At the r2SCAN+rVV10 level, KTaF6 [P42/mcm] shows a mass density of 4.28 g/cm3, a decomposition energy (negative if stable) of -31 meV per atom and a cohesive energy per atom of 5.35 eV atom⁻¹. At the r2SCAN+rVV10 level, Ba3 I3 Sb1 [Pm-3m, #221] shows a mass density of 4.47 g/cm3, a decomposition energy (negative if stable) of 27 meV per atom and a cohesive energy per atom of 3.80 eV atom⁻¹. At the r2SCAN level, Fe10 H9 Si10 Zr10 [P-4, #81] shows a mass density of 6.06 g/cm3, a decomposition energy (negative if stable) of -2 meV per atom, a cohesive energy per atom of 4.99 eV atom⁻¹ and a D(EF) of 0.25 per eV per atom. According to r2SCAN, Al7 Mo1 Pt2 [I4/mmm, #139] has a mass density of 6.88 g/cm3, a decomposition energy (negative if stable) of 75 meV per atom, a cohesive energy per atom of 4.86 eV atom⁻¹ and a D(EF) of 0.32 per eV per atom.